Simulation summary

diamond cubic Si [Fd-3m, #227], S_Si-Sn_Si complex, charge 0, atom: Sn with 3 Si at 2.53 Å and 1 S at 2.63 Å, part of the defect | r2SCAN ΔSCF (remark: such values missed their lab check, which had only other elements; one k-point can split like atoms by about 0.3 eV) | Sn 3d core-level binding energy shift relative to substitutional Sn on the Si site in charge state 0: 0.44 eV | initial-state component of the Sn 3d XPS chemical shift, referenced to tin substituting for silicon in the 0 charge state: 0.67 eV | core-hole screening contribution to the Sn 3d binding-energy shift with respect to substitutional Sn_Si with charge 0: -0.23 eV
MoO2F2/Mo(111) adsorption system | detailed balance with unit sticking on optB88-vdW//rev-vdW-DF2 (remark: the same calculation in rev-vdW-DF2 missed its lab check on binding energies) | log10 of the thermal desorption rate constant k_des in s⁻¹ at 200 °C: -39.0 | log10 of the thermal desorption rate constant k_des in s⁻¹ at 300 °C: -29.0 | log10 of the thermal desorption rate constant k_des in s⁻¹ at 400 °C: -22.0
cyclo[C(CHC)CHCHCHCH](ads) → CHCHCHC(CH)CHC(ads) on Rh(111) | RPBE//rev-vdW-DF2 | intrinsic activation energy of the surface step, from the adsorbed reactant: 1.26 eV
NH2 on 2×1-reconstructed Si0.5Ge0.5(100) with both atoms of each dimer capped by one Cl, molecular adsorption, coverage 0.82 nm⁻² | r2SCAN+rVV10 (remark: distant slab atoms move, so it may depend on the cell's size; one random arrangement of the alloy; at best metastable, as a reacted form is lower in r2SCAN+rVV10; a bond of the surface opens) | d_min(N_ads-Si_surf): 1.77 angstrom | largest-magnitude change in N-H bond length on adsorption (signed): -0.007 angstrom
H interstitial in 1:3:6 (In:Ga:Zn) amorphous In-Ga-Zn oxide, -1 charge, hydroxyl H on an O linked to Zn at 1.96, 2.01 Å, next O at 2.52 Å from H | r2SCAN meta-GGA (remark: a learned potential made the glass; this method's wavenumbers just missed their lab check) | calculated harmonic O-H stretch frequency: 3551 cm⁻¹ | O–H bond distance: 0.969 angstrom | Bader charge on H: 0.53 e
aqueous oxidation of the Ge-Ge bond of GeH2(GeH3)-GeH3 (a cluster model of germanium) by H2O2 with H3O⁺, one-step oxidation mechanism, with 3 additional explicit waters, etchant as a preformed complex at 1 M | ωB97M-V/SMD//B3LYP-D4 (remark: this method missed its lab check; the change with temperature is unreliable; probably too high, as this functional overestimates saddles with a long O-O bond; ωB97M-V's barriers for Ge and SiGe are far above those from measured etch rates) | ΔG‡ at 80 °C (maximum rise in G from the reactants or any prior minimum): 157.3 kJ/mol | base-10 logarithm of the per-bond Eyring rate in s⁻¹ at 80 °C and a pre-associated etchant concentration of 1 mol L⁻¹: -10.4
alpha-quartz SiO2, Er_Si, growth conditions chosen to minimise the dopant's formation energy, chemical potentials of -8.44 eV (Er) and -6.86 eV (Si) referenced to the elements | r2SCAN with HSE06 band edges + a polaron self-interaction correction (remark: not converged with the cell's size; the guest's 4f shell is frozen; not checked against measurements) | E_f(q = 0, EF = E_VBM): 3.98 eV
amorphous Ga-Zn oxide (Ga:Zn = 2:1), O atom (neighbours Ga at 1.81 Å (which has 4 O), Ga at 1.84 Å (4 O), Ga at 1.90 Å (5 O)), defect-free, quenched sample 1 | r2SCAN meta-GGA (remark: not checked against measurements; a learned potential made the glass) | O 1s binding energy shift without final-state effects, relative to the O average in the defect-free film: 0.10 eV
a-InZnO (In:Zn = 1:2), In atom (bonded to 5 O at 2.05 to 2.19 Å), pristine, quenched model 2 | r2SCAN meta-GGA (remark: such values missed their lab check, which had only other elements; a learned potential made the glass) | ¹¹⁵In nuclear quadrupole coupling constant (C_Q): -71 MHz | asymmetry parameter η of the electric field gradient tensor: 0.08
a-Si3N4 with 4.3 NH2/nm² and 4.3 NH/nm², WF6 adsorbed on a full inhibitor layer of acetic acid (bound by AcOH + NH2* → C2H3O2* + NH3; 4.3 per nm²), cell footprint 1.16 nm² | rev-vdW-DF2//r2SCAN+rVV10 (remark: not checked against measurements; one patch of a glass that a learned potential made; the slab has a lower form) | molecular adsorption energy (negative if bound): -0.37 eV
Se adatom on free-standing monolayer 2H-WSe2 | HSE06 hybrid DFT (remark: not checked against measurements) | binding energy of the free neutral atom to the sheet (positive if bound): 0.94 eV
low-density a-InGaZnO4 (ρ = 5.53 g/cm³), O atom (bonded to 3 Ga; 3.60 Å from the defect) at an O vacancy (charge +2; the missing O was bonded to 3 In and 1 Ga; nearest metals Ga at 2.1 Å, In at 2.3 Å, In at 2.6 Å, In at 2.6 Å and Ga at 3.3 Å) | HSE06 on r2SCAN geometries (remark: such values missed their lab check; a learned potential made the glass; includes a lasting rearrangement of the glass) | ¹⁷O quadrupole coupling C_Q (eQV_zz/h): 4.69 MHz